DFT results

Crystal & Case & Functional & Remark & Effective formation energy at 300 °C relative to the stoichiometric bulk crystal [eV] \\
\hline
silicon adatom on the silicon-terminated (101) face of MoSi₂ (C11b) & most stable bulk-truncated termination & RPBE & not checked against measurements; this ideal face wouldn't be stable in equilibrium; may not be converged with the cell's size & -0.50 \\